{"compound": "Ni-Cu-Sn compound NiCuSn2", "space_group": "Pmma, No. 51", "method": "r2SCAN", "unscreened free-electron (Drude) plasma energy [eV]": 5.87, "lowest of the three principal unscreened plasma energies [eV]": 4.95, "lowest plasmon frequency [eV]": 14.17, "−Re(ε)/Im(ε) at a wavelength of 633 nm": 0.58, "solar absorptance of an opaque sample [%]": 30, "fraction of daylight transmitted by a 10-nm-thick film [%]": 25}
{"compound": "silver vanadium fluoride (AgVF6)", "space_group": "R-3m, No. 166", "method": "r2SCAN", "CBM effective mass [m0]": 14.00}
{"compound": "zinc aluminum sulfide (ZnAl4S7)", "space_group": "Pmn2_1, No. 31", "method": "r2SCAN+rVV10", "atomic volume [Å³ per atom]": 24.1}
{"compound": "Ta-Pd-Sn compound TaPd15Sn4", "space_group": "P4/mmm, No. 123", "method": "r2SCAN", "tantalum 5d occupation number per atom": 3.6, "centroid of the occupied Ta 5d PDOS (E_F = 0) [eV]": -3.85, "palladium 4d occupation number per atom": 9.3, "centroid of the occupied Pd 4d PDOS (E_F = 0) [eV]": -3.28, "tin 5s occupation number per atom": 1.4, "centroid of the occupied Sn 5s PDOS (E_F = 0) [eV]": -7.94}